First-principles data

We ran r²SCAN on Fe5Ni2 [I4/mmm] and found that its principal component of the electric field gradient at the nickel site is -5.17 ×10²¹ V/m², its EFG asymmetry parameter η at the Ni site is 0.00, its unsigned quadrupole coupling constant (QCC) of Ni is 20.2 MHz and its highest nuclear quadrupole resonance frequency of nickel is 10.1 MHz.
When Nb2CoSi2 [No. 71] is calculated with r²SCAN, the principal component of the electric field gradient at the niobium site is 2.65 ×10²¹ V/m², the EFG asymmetry parameter η at the Nb site is 0.70, the unsigned quadrupole coupling constant (QCC) of Nb is 20.5 MHz, the highest nuclear quadrupole resonance frequency of niobium is 3.28 MHz, the principal component of the electric field gradient at the cobalt site is 4.06 ×10²¹ V/m² and the EFG asymmetry parameter η at the Co site is 0.27.
When Cs2SnSe4 [C2/m] is calculated with r²SCAN+rVV10, the principal component of the electric field gradient at the tin site is -14.0 ×10²¹ V/m² and the EFG asymmetry parameter η at the Sn site is 0.31.
We ran r²SCAN on Ru3Al2Sn [P4/mmm] and found that its principal component of the electric field gradient at the aluminum site is 0.12 ×10²¹ V/m², its EFG asymmetry parameter η at the Al site is 0.00, its unsigned quadrupole coupling constant (QCC) of Al is 0.436 MHz, its highest nuclear quadrupole resonance frequency of aluminum is 0.131 MHz, its principal component of the electric field gradient at the tin site is -1.97 ×10²¹ V/m² and its EFG asymmetry parameter η at the Sn site is 0.00.
When Zr2Ta3Fe [No. 194] is calculated with r²SCAN, the principal component of the electric field gradient at the zirconium site is -0.90 ×10²¹ V/m², the EFG asymmetry parameter η at the Zr site is 0.00, the unsigned quadrupole coupling constant (QCC) of Zr is 3.83 MHz, the highest nuclear quadrupole resonance frequency of zirconium is 1.15 MHz, the principal component of the electric field gradient at the tantalum site is -10.7 ×10²¹ V/m² and the EFG asymmetry parameter η at the Ta site is 0.99.
When Pt2AlSi [No. 11] is calculated with r²SCAN, the principal component of the electric field gradient at the aluminum site is 0.92 ×10²¹ V/m², the EFG asymmetry parameter η at the Al site is 0.84, the unsigned quadrupole coupling constant (QCC) of Al is 3.25 MHz, the highest nuclear quadrupole resonance frequency of aluminum is 0.881 MHz, the principal component of the electric field gradient at the silicon site is 2.34 ×10²¹ V/m² and the EFG asymmetry parameter η at the Si site is 0.89.
When KRuIO6 [No. 149] is calculated with r²SCAN, the principal component of the electric field gradient at the potassium site is -1.87 ×10²¹ V/m², the EFG asymmetry parameter η at the K site is 0.00, the unsigned quadrupole coupling constant (QCC) of K is 2.73 MHz, the highest nuclear quadrupole resonance frequency of potassium is 1.36 MHz, the principal component of the electric field gradient at the ruthenium site is -14.7 ×10²¹ V/m² and the EFG asymmetry parameter η at the Ru site is 0.00.
We ran r²SCAN on CaScAl4 [F-43m] and found that its principal component of the electric field gradient at the calcium site is 0.00 ×10²¹ V/m², its principal component of the electric field gradient at the scandium site is 0.00 ×10²¹ V/m², its principal component of the electric field gradient at the aluminum site is 0.65 ×10²¹ V/m², its EFG asymmetry parameter η at the Al site is 0.00, its unsigned quadrupole coupling constant (QCC) of Al is 2.31 MHz and its highest nuclear quadrupole resonance frequency of aluminum is 0.694 MHz.
When Cr2NiRh6 [No. 12] is calculated with r²SCAN, the principal component of the electric field gradient at the chromium site is -1.00 ×10²¹ V/m², the EFG asymmetry parameter η at the Cr site is 0.40, the unsigned quadrupole coupling constant (QCC) of Cr is 3.62 MHz, the highest nuclear quadrupole resonance frequency of chromium is 1.86 MHz, the principal component of the electric field gradient at the nickel site is -1.73 ×10²¹ V/m² and the EFG asymmetry parameter η at the Ni site is 0.38.
When NaYbSe2 [No. 166] is calculated with r²SCAN, the principal component of the electric field gradient at the sodium site is -0.14 ×10²¹ V/m², the EFG asymmetry parameter η at the Na site is 0.04, the unsigned quadrupole coupling constant (QCC) of Na is 0.342 MHz, the highest nuclear quadrupole resonance frequency of sodium is 0.171 MHz, the principal component of the electric field gradient at the selenium site is 2.36 ×10²¹ V/m² and the EFG asymmetry parameter η at the Se site is 0.08.
When CrHf3Se6 [R-3] is calculated with r²SCAN, the principal component of the electric field gradient at the chromium site is -0.26 ×10²¹ V/m², the EFG asymmetry parameter η at the Cr site is 0.00, the unsigned quadrupole coupling constant (QCC) of Cr is 0.939 MHz, the highest nuclear quadrupole resonance frequency of chromium is 0.469 MHz, the principal component of the electric field gradient at the selenium site is 5.03 ×10²¹ V/m² and the EFG asymmetry parameter η at the Se site is 0.71.
We ran r²SCAN on CaMn2B6 [Immm] and found that its principal component of the electric field gradient at the calcium site is -1.61 ×10²¹ V/m², its EFG asymmetry parameter η at the Ca site is 0.95, its unsigned quadrupole coupling constant (QCC) of Ca is 1.59 MHz, its highest nuclear quadrupole resonance frequency of calcium is 0.308 MHz, its principal component of the electric field gradient at the manganese site is -2.05 ×10²¹ V/m² and its EFG asymmetry parameter η at the Mn site is 0.80.